First-principles data

Compound; System; Functional; Remark; Result
clean Ru(0001); "reaction C7H15F3NSi* → CH2* + C6H13F3NSi* at a full inhibitor layer of (dimethylamino)dimethyl(3,3,3-trifluoropropyl)silane (bound by SiMe2(C2H4CF3)(NMe2) → SiC7H15NF3* + ½ H2; 1.9 per nm²), 1.57 nm² periodic slab model"; r2SCAN+rVV10; -; "Si–C separation at the saddle point for the bond that breaks 2.00 Å; TS imaginary frequency (lower bound) 108 cm⁻¹; ΔZPE‡ -0.03 eV"
bare TiN(100); "reaction C5H7N2* + H2 → IMe + H* at a full inhibitor layer of 1,3-dimethylimidazol-2-ylidene (bound by IMe → C5H7N2* + ½ H2; 3.4 per nm²), 1.78 nm² cell"; r2SCAN+rVV10; this method missed its lab check on layers' densities and losses; "energy change of reaction from isolated reactants to adsorbed products 0.13 eV; ΔE, separated reactants → separated products 1.91 eV; by-product desorption energy 1.78 eV"
amorphous HfO₂ surface bearing 6.7 OH groups per nm²; reaction O-H* + Hf(NEtMe)4 → O-Hf(NEtMe)3* + HNEtMe (Hf(NEtMe)4 = tetrakis(ethylmethylamido)hafnium), 1.19 nm² periodic slab model; ωB97M-V//r2SCAN+rVV10; "r2SCAN+rVV10 missed its lab check on barriers; crowded by its periodic images; includes a rearrangement of the surface; one patch of a glass that a learned potential made"; barrier height measured from the adsorbed state 0.11 eV
clean Cu(111); "reaction Ru(tmm)(CO)3 → Ru(tmm)(CO)2* + CO* (Ru(tmm)(CO)3 = tricarbonyl(trimethylenemethane)ruthenium) at a full inhibitor layer of benzenethiol (bound by PhSH → C6H5S* + ½ H2; 5.4 per nm²), surface cell area 1.48 nm², p = 10 Pa"; transition-state theory on rev-vdW-DF2//r2SCAN+rVV10; "not checked against measurements; a surface atom is drawn up, over an unknown barrier; from a constrained structure, not a true saddle; the final products' energy is unknown; with estimated vibrations"; "lg(r_net / s⁻¹) per site, competing pathways excluded, T = 150 °C -31.9; lg(r_net / s⁻¹) per site, competing pathways excluded, T = 250 °C -26.0; lg(r_net / s⁻¹) per site, competing pathways excluded, T = 350 °C -22.0"
hydroxylated rutile SnO2(110), with 4.7 terminal OH and 4.7 bridging OH per nm²; reaction O-H* + HfCp(NMe2)3 → O-Hf(C5H5)(NMe2)2* + HNMe2 (HfCp(NMe2)3 = (cyclopentadienyl)tris(dimethylamido)hafnium), 1.29 nm² cell; HSE06-D3(BJ)//r2SCAN+rVV10; "not checked against measurements; sensitive to the slab's thickness"; "energy change of reaction from isolated reactants to adsorbed products -1.53 eV; ΔE, separated reactants → separated products -1.27 eV; E(separated products) − E(separated reactants), with the surface annealed -1.36 eV; by-product desorption energy 0.27 eV"
clean W(110); "reaction HfI4 → HfI3* + I* at a full inhibitor layer of aniline (bound by aniline → C6H6N* + ½ H2; 2.7 per nm²), surface cell area 1.48 nm², p = 10 Pa"; transition-state theory on r2SCAN+rVV10; "not checked against measurements; a higher saddle may lie on the way; the product can fall back, so it assumes a further step that takes 1 s; with estimated vibrations"; "lg(r_net / s⁻¹) per site, competing pathways excluded, T = 150 °C 4.0; lg(r_net / s⁻¹) per site, competing pathways excluded, T = 250 °C 1.4; lg(r_net / s⁻¹) per site, competing pathways excluded, T = 350 °C -1.1"
Si₀.₅Ge₀.₅(100) whose mixed Si-Ge dimers bear OH on Si and H on Ge, on alternating sides of the row; full inhibitor layer of butanethiol (bound by BuSH → C4H9S* + H*, opening a bond of the surface), supercell area 1.22 nm², surface density 1.6 molecules per nm²; r2SCAN+rVV10; "one more molecule would fit; this layer may not form"; "mean d(S-Si) of the bonds to the surface 2.13 Å; average total Bader charge of the largest chemisorbed fragment of a molecule -0.69 e; change in surface dipole moment per simulation cell from the uninhibited surface (positive when its positive end faces outward) 0.16 e Å"
OH-terminated α-cristobalite SiO₂(101) (single silanols, 4.9 OH/nm²); (1-ethyl-1,4-cyclohexadiene)(ethylbenzene)ruthenium adsorbed, surface cell area 1.63 nm², p = 10 Pa; transition-state theory on HSE06-D3(BJ)//r2SCAN+rVV10; not checked against measurements; base-10 logarithm of the equilibrium fractional coverage of the intact adsorbate at 250 °C, without reactions -5.5
bare WC(0001) with W termination; reaction MoO2Cl2 → MoO2Cl* + Cl*, surface cell area 0.88 nm², p = 10 Pa; transition-state theory on r2SCAN+rVV10; "this method missed its lab check on sticking probabilities; a lower, reacted state exists; an upper limit; no saddle was found"; log10 of the reactive sticking probability at 250 °C 0.0
O-precovered Mo(110) (θ = 0.5 ML, threefold hollows, 2×1 structure); "reaction [C4H9S]* + Ru(EtCp)2 → EtCp* + [C4H9S]Ru(EtCp) (Ru(EtCp)2 = bis(ethylcyclopentadienyl)ruthenium) at a full inhibitor layer of butanethiol (bound by BuSH → C4H9S* + ½ H2; 5.0 per nm²), surface cell area 1.82 nm², p = 10 Pa"; transition-state theory on optB88-vdW//r2SCAN+rVV10; "not checked against measurements; no saddle was found; the products lie above the transition state; with estimated vibrations"; log10 of the reactive sticking probability at 250 °C -30.9
amorphous Al2O3 with 7.2 OH per nm²; "reaction O-H* + WCl5 → O-WCl4* + HCl at a full inhibitor layer of acetylacetone (enol) (bound by Hacac + OH* → C5H7O2* + H2O; 3.6 per nm²), less one molecule per cell,, 1.11 nm² cell, gas at 10 Pa"; transition-state theory on HSE06-D3(BJ)//r2SCAN+rVV10; "not checked against measurements; from a constrained structure, not a true saddle; one patch of a glass that a learned potential made; the slab has a lower form; the top may be a constrained point on the way into the layer; with estimated vibrations"; log10 of the reactive sticking probability at 400 °C -0.2
Cu2O(100) with 5.6 bridging OH per nm² (a model of copper's native oxide), carrying the product of O-H* + MoO2(acac)2 → O-MoO2(acac)* + Hacac; H2 adsorbed, 1.43 nm² cell, gas at 10 Pa; transition-state theory on r2SCAN+rVV10; "not checked against measurements; the precursor's own reaction is doubtful"; base-10 logarithm of the equilibrium fractional coverage of the intact adsorbate at 250 °C, without reactions -7.8